According to r2SCAN ΔSCF, an interstitial gold atom in m-hafnium oxide (charge +3, atom: Au with 4 O at 1.98 to 1.99 Å and 2 Hf at 2.64 Å, part of the defect) (remark: such values missed their lab check, which had only other elements; the frozen core may make Au's shifts too large) has an Au 4f core-level binding energy shift relative to substitutional Au on the Hf site in charge state -3 of 4.62 eV, an initial-state contribution to the Au 4f core-level shift relative to substitutional Au on the Hf site in charge state -3 of 5.20 eV and a final-state contribution to the Au 4f core-level shift relative to Au on the Hf site in charge state -3 of -0.58 eV.